crystal, symmetry, case, method, remark, result
MoSn3S8 (molybdenum tin sulfide), No. 166, -, GGA-PBE, -, calculated band-gap energy 0.00 eV
Sr2GeMnO6, P-3m1, at 4.5 GPa, GGA-PBEsol, not the ground state, volume strain ε_V -4.282 %
lead monotelluride (PbTe), -, isolated sheet, GFN1-xTB (tight binding), -, lowest optical phonon frequency at Γ (imaginary shown as negative) 38.37 cm-1
LuVS4, I41/amd, -, rSCAN, doubtful: it includes the strain energy of another functional's geometry, heat of formation -1.36 eV/atom
h-boron nitride, -, (0001) in-plane biaxial strain of -1%, GLLB-SC, doubtful, orientationally averaged effective hole mass (harmonic average) 1.411 m_e
Hf-Ru-Ni compound Hf2RuNi, No. 123, (001) in-plane biaxial strain of -1%, PET-OMAD-S (machine-learned potential), -, energy difference ΔE with respect to the unstrained lattice 2.581 meV per atom; average in-plane stress (tensile positive) -2.639 GPa
CdHg2Te3 (cadmium mercury telluride), No. 44, (001) in-plane biaxial strain of -2.4%, GGA-PBEsol, -, lattice parameter a 4.500 Å; cell length b 13.48 Å; unit cell dimension c 6.712 Å; ρ 7.312 g cm⁻³; mean nearest-neighbor separation 2.802 Å; minimum distance from Cd to its nearest neighbors 2.799 Å
GeBi2Te4, -, isolated sheet, HSE06, doubtful, E_vac − E_CBM 4.24 eV
Sc2CS, No. 156, (0001) in-plane biaxial strain of -0.75%, LDA, -, calculated minimum direct band gap 1.204 eV
ordered Zr0.25Hf0.75O2, No. 21, (010) in-plane biaxial strain of -1%, GGA-PBEsol, -, CBM effective mass 0.62 m_e
SnO, -, "sheet, +1% uniaxial strain along a shortest lattice vector", GGA-PBEsol, -, energy difference ΔE with respect to the unstrained lattice -0.056 meV per atom; uniaxial membrane stress (negative in compression) -0.067 N/m
SnPtS3Se, -, sheet, PET-OMAD-S (machine-learned potential), -, heat of formation -0.44 eV/atom